Computed values

We ran HSE06 on F on O's site in HfO2 (space group Pca21) (charge 0, spin 1/2, on the O site with 3 Hf at a mean 2.10 Å, about C1 symmetry, nucleus: Hf with 6 O at 2.06 to 2.38 Å and 1 F at 2.19 Å, with the most spin) (remark: hardly checked against measurements for such a metal; this charge is never the stable one; the electron may be partly the host's own; the orbital term is left out, and may be large; the isotropic part lacks core polarization) and found that its hafnium-177 hyperfine interaction tensor eigenvalue closest to zero is 3.08 MHz, its principal component of A(¹⁷⁷Hf) with the second-largest magnitude is -12.0 MHz and its principal component of A(¹⁷⁷Hf) with the largest absolute value is -21.4 MHz.